PdPtTa₂ (space group Cmmm), (001) biaxial strain, ε_∥ = +1.5%, ε_⊥ = 0
functional: HSEsol
lowest zone-center optical phonon frequency (negative if imaginary): 54.28 1/cm

AlLa₃O (space group Pm3̄m), applied [110]–[001] shear of +3.38%
functional: DFT-HSE06
remark: without LO-TO splitting
highest Γ-point phonon frequency: 362 1/cm

MgCd2Zn2Se5 (space group Imm2)
functional: DFT-r2SCAN
crystal density: 4.991 g cm⁻³
mean distance to the closest neighbouring atom: 2.527 Å
a-axis lattice constant: 4.160 Å
cell parameter along the b axis: 4.164 Å
lattice parameter c: 29.76 Å
average distance from the Se site to its 4 nearest neighbors: 2.560 Å

RuO2 (space group P42/mnm), -2.25% biaxial strain in the (001) plane, other dimensions held
functional: DFT-r2SCAN
remark: without LO-TO splitting
highest Γ-point phonon frequency: 785 1/cm
experiment: unstrained RuO2 (rutile, P42/mnm): highest zone-centre phonon = 715 cm⁻¹ (B2g, highest of Raman-active modes only, Raman scattering)

Pt₄Fe (space group C2/m)
functional: DFT-PBEsol
average DOS within approximately ±0.4 eV of the Fermi level: 1.106 states/eV per atom
near-E_F spin polarization: -2.95 %
maximum site-projected spin moment: 2.952 Bohr magnetons

InNaAg₂I₄ (space group P2/m)
functional: PET-MAD-S 1.6 (machine-learned potential)
G_Hill: 7.17 GPa
E_Hill: 19.50 GPa
ν (Hill average): 0.361
longitudinal wave velocity of the polycrystalline aggregate: 2.471 km s⁻¹
S-wave velocity of the polycrystalline material: 1.153 km s⁻¹
θ_D^el: 120.3 K

osbornite (titanium nitride), +1% equibiaxial strain in (001)
functional: DFT-PBEsol
average DOS within approximately ±0.2 eV of the Fermi level: 0.409 states/eV per atom
mean Fermi velocity ⟨v_F⟩: 7.201 10⁵ m/s
ħω_p (directional average): 7.802 eV
in-plane Drude plasma frequency: 7.753 eV
ω_p ∥ c: 7.899 eV
product of resistivity and electron mean free path, averaged over directions: 6.028 10⁻¹⁶ Ω m²
experiment: unstrained TiN (Fm-3m): plasma energy = 7 eV

AlGa₃InN₅ (space group R3m), (0001) biaxial strain, ε_∥ = +1.6%, ε_⊥ = 0
functional: DFT-PBEsol
energy relative to the unstrained structure: 7.861 meV per atom
mean in-plane stress σ_∥ (positive = tensile): 6.347 GPa

InV₃ (space group Cmmm)
functional: SevenNet-l3i5 (machine-learned potential)
average volume per atom: 15.5 A^3/atom

AuCuRuV (space group Pmmm)
functional: DFT (LDA)
average DOS within approximately ±0.2 eV of the Fermi level: 0.783 states/eV per atom
near-E_F spin polarization: 26.08 %
maximum site-projected spin moment: 0.863 Bohr magnetons

L12 SnPd₃ (space group Pm3̄m)
functional: DFT-r2SCAN
G_Hill: 61.69 GPa
E_Hill: 164.9 GPa
elastic stiffness constant C11: 230.9 GPa
elastic stiffness constant C12: 136.5 GPa
elastic stiffness constant C44: 73.79 GPa
ν (Hill average): 0.336

PtMo₃Hf₂ (space group R3̄m), cell parameters taken from Hf₂Ta₃Pt
functional: DFT-r2SCAN
average DOS within approximately ±0.2 eV of the Fermi level: 1.028 states/eV per atom